lead sulfide [P-6m2] was studied in r²SCAN, where its heat of formation equals -0.61 eV per atom. As measured, PbS (Fm-3m) has a formation enthalpy of -100 kJ/mol (298 K).
The (211) surface of InSi2Tm2 [P4/mbm] was studied in r²SCAN, where its E_vac − EF equals 3.98 eV.
Within r²SCAN, Al3Ba2O18Sb3Sr4 [P-3m1] is found to have a mass density of 6.02 g/cm^3, an energy relative to the most stable decomposition products of 41 meV/atom and an energy of cohesion of 5.42 eV per atom.
Within r2SCAN+rVV10, BiMoO7V [P-1] is found to have a net magnetic moment μ of 0.00 μ_B/atom.
Within PBEsol, ordered Hf0.25Zr0.75C [Pm-3m] is found to have a net magnetic moment μ of 0.00 μ_B/atom.
Within r2SCAN+rVV10, As3In2LaSr [P63mc] is found to have a calculated energy gap of 0.45 eV.
Cr4MnO14Rb3Sb2 [P-1] was studied in r²SCAN, where its G equals 29 GPa and its modulus of elasticity in tension equals 77 GPa.
The (010) surface of Ag2As7Ga2In6Te3 [C2] (slab: large) was studied in RPBE, where its H adsorption energy (RPBE) equals -0.42 eV, its Cl adsorption energy (RPBE) equals -0.25 eV and its hydrogen adsorption energy minus chlorine adsorption energy calculated with the RPBE functional equals -0.17 eV.